Calculated properties

We ran rev-vdW-DF2//r²SCAN+rVV10 on a neutral Ge atom on Ga's site in H-passivated GaP(001) with a 2×2 reconstruction (one H on each dimer, 1.18 nm² cell) (remark: r2SCAN+rVV10 missed its lab check) and found that its segregation energy from the tenth atomic layer to the second atomic layer (negative if favourable) is -0.39 eV, its segregation energy from the tenth atomic layer to the fourth atomic layer (negative if favourable) is -0.13 eV, its segregation energy from the tenth atomic layer to the sixth atomic layer (negative if favourable) is -0.04 eV and its segregation energy from the tenth atomic layer to the eighth atomic layer (negative if favourable) is -0.06 eV.